crystal & symmetry & system & method & remark & result \\
\hline
monoclinic Ag1 Hg1 P1 S4 & Pc, No. 7 & - & DFT (r2SCAN) & signs depend on the cell's orientation & second-harmonic coefficient (d11) 42.0 pm/V; second-harmonic coefficient (d32) 35.3 pm/V; second-harmonic coefficient (d31) -28.9 pm/V; second-harmonic coefficient (d13) -20.9 pm/V; second-harmonic coefficient (d12) -16.5 pm/V; second-harmonic coefficient (d33) 3.20 pm/V \\
rhombohedral O3 Pb1 Ti1 & R-3, No. 148 & calculated at 300 K & r2SCAN+rVV10 & - & frequency below which heat is carried in 100 nm grains (50%) 51 cm-1; frequency below which heat is carried in 100 nm grains (90%) 262 cm-1 \\
InMoO4 & P21/c & - & r2SCAN+U & - & rms displacement along one axis at 298 K (In) 0.069 Å; rms displacement along one axis at 298 K (Mo) 0.059 Å; rms displacement along one axis at 298 K (O) 0.079 Å \\
orthorhombic Ba2 In1 La1 O5 & Cmc2_1, No. 36 & - & DFT (r2SCAN) & - & largest Pockels coefficient 1.12 pm/V; largest n3r 9.21 pm/V; largest n3r over the permittivity along the field 0.44 pm/V \\
orthorhombic B4 Ba1 Se7 & Pmn2_1, No. 31 & calculated at 600 K & DFT (r2SCAN) & - & cubic forces at classical thermal displacements percent of harmonic 21; four phonon percent of heat carrying phonons scattering 12; tunnelling percent of conductivity 14 \\
rhombohedral As2 Cd1 K4 & R-3m, No. 166 & n-type conduction & r2SCAN + SOC & The undoped crystal's own electrons and holes change the coefficient by 10 μV/K or more up to 10¹⁸ per cm³ at 900 K, and the second set's often at heavier doping and lower temperature too. Those values hang on the gap, and on giving electrons and holes the same relaxation time. r2SCAN usually makes a gap too narrow. HSE06 gives these bands a gap of 1.28 eV & Seebeck coefficient at 900 K (doping 1e+18 per cm³) -459 μV/K; Seebeck coefficient at 900 K (doping 1e+19 per cm³) -278 μV/K; Seebeck coefficient at 900 K (doping 1e+20 per cm³) -116 μV/K \\
BaLaZrN3 & P21/m & at 300 K & DFT (r2SCAN) & - & lattice thermal conductivity (a) 4.2 W/(m K); lattice thermal conductivity (b) 4.5 W/(m K); lattice thermal conductivity (c) 3.5 W/(m K) \\
γ-TeO2 & - & - & DFT (r2SCAN) & - & mean longitudinal polar phonon 56 meV \\
C7H2Ag2O6 & C2/c & electrons & r2SCAN + SOC & The electrons are so heavy that they may hop rather than move in bands, which the calculation assumes & Seebeck coefficient at 600 K (doping 1e+18 per cm³) -810 μV/K; Seebeck coefficient at 600 K (doping 1e+19 per cm³) -612 μV/K; Seebeck coefficient at 600 K (doping 1e+20 per cm³) -413 μV/K; Seebeck coefficient at 600 K (doping 1e+21 per cm³) -211 μV/K \\
wurtzite-stannite Cu2ZnGeS4 & Pmn2_1, No. 31 & - & r2SCAN + SOC & The undoped crystal's own electrons and holes change the coefficient by 10 μV/K or more up to 10¹⁸ per cm³ at 900 K, and the second set's often at heavier doping and lower temperature too. Those values hang on the gap, and on giving electrons and holes the same relaxation time. r2SCAN usually makes a gap too narrow. HSE06 gives these bands a gap of 1.77 eV & undoped carriers of each sign (600 K) 4.8e+15 per cm³; undoped carriers of each sign (900 K) 2.2e+17 per cm³ \\
orthorhombic Ga1 N1 O1 Zn1 & Pmc2_1, No. 26 & calculated at 300 K & DFT (r2SCAN) & - & frequency below which heat is carried in 100 nm grains (50%) 107 cm-1; frequency below which heat is carried in 100 nm grains (90%) 213 cm-1 \\
tetragonal ordered Hg0.5Cd0.5Te & P-4m2, No. 115 & calculated at 300 K & r2SCAN+rVV10 & - & median free path (heat carriers) 9.8 nm; median speed (heat carriers) 1.3 km/s; median lifetime (heat carriers) 7.1 ps \\
monoclinic Mo1 N3 Y1 & C2/c, No. 15 & p-type transport & r2SCAN + SOC & - & Seebeck coefficient at 900 K (doping 1e+18 per cm³) 742 μV/K; Seebeck coefficient at 900 K (doping 1e+19 per cm³) 544 μV/K; Seebeck coefficient at 900 K (doping 1e+20 per cm³) 350 μV/K; Seebeck coefficient at 900 K (doping 1e+21 per cm³) 184 μV/K \\
monoclinic Ru1 Sc2 Si2 & C2/m, No. 12 & - & DFT (r2SCAN) & - & root mean square Fermi speed 0.21 ×10⁶ m/s; coupling weighted logarithmic mean phonon energy 22 meV; coupling weighted root mean square phonon energy 27 meV; lambda times mean square phonon energy 300 meV²; phonon energy below which half of lambda lies 21 meV; highest phonon energy 54 meV \\
tetragonal Ba5 Pt1 Se4 & I4/mmm, No. 139 & - & r2SCAN+rVV10 & without LO-TO splitting & top optical phonon 154 cm-1 \\
monoclinic Ag1 F4 Pd1 & C2/m, No. 12 & calculated at 300 K & DFT (r2SCAN) & - & median speed (heat carriers along the best direction) 1.9 km/s; median lifetime (heat carriers along the best direction) 1.9 ps \\